Formula & Space group & Case & Functional & Remark & Result \\
\hline
montroydite (HgO) & Pnma & (011) surface, ending in O over 2 Hg, from the bulk band edges & r²SCAN+rVV10 & - & ionization energy 6.53 eV \\
Ca6HfO8 & Fm-3m & (210) surface, ending in O over Ca2HfO2, from the bulk band edges & HSE06 & - & electron affinity 0.21 eV \\
GaN (gallium nitride) & - & substitutional sulfur impurity at the nitrogen site neighboring a substitutional calcium impurity at the gallium site & HSE06 & shallow levels aren't counted & highest stable charge 1 e; lowest stable charge 0 e \\
monoclinic Sn$_{2}$SiS$_{4}$(110) surface & P2$_{1}$/c, monoclinic & Sn termination above S, from the bulk band edges & HSE06 & - & electron affinity 3.15 eV \\
TbTaO4 & C2/c & interstitial Tb & r²SCAN with HSE06 band edges & further charges may be stable; 4f levels left out & transition level above valence band (+3/+2) 3.71 eV; transition level below conduction band (+3/+2) 2.00 eV; transition level above valence band (+2/+1) 4.07 eV; transition level below conduction band (+2/+1) 1.63 eV; transition level above valence band (+1/0) 4.73 eV; transition level below conduction band (+1/0) 0.98 eV \\
orthorhombic La$_{2}$TiO$_{5}$ & Pnma, orthorhombic & interstitial titanium & r²SCAN with HSE06 band edges & further charges may be stable & transition level above valence band (+4/+3) 3.01 eV; transition level below conduction band (+4/+3) 2.12 eV; transition level above valence band (+3/+2) 3.22 eV; transition level below conduction band (+3/+2) 1.90 eV; transition level above valence band (+2/+1) 3.98 eV; transition level below conduction band (+2/+1) 1.14 eV \\
hexagonal MoS$_{2}$ (molybdenum disulfide) & P$\bar{6}$m2, hexagonal & - & HSE06 & - & calculated layer band gap 2.16 eV \\
MgCd3Se4 & P-43m & (100) surface, ending in half a plane of Cd over 2 Se, from the bulk band edges & HSE06 & - & electron affinity 4.15 eV \\